Computed values

Compound; Symmetry; System; Method; Remark; Result; measured
AgInS2; No. 166; -; r²SCAN, Reuss's bound at 300 K; -; r2SCAN Reuss-averaged bulk modulus at 300 K 69.1 GPa; AgInS2 (chalcopyrite, I-42d): bulk modulus = 54.1 GPa
IrO(OH); No. 31; (011) surface plane; r²SCAN+rVV10; may be polar; surface energy 1.97 J/m^2; -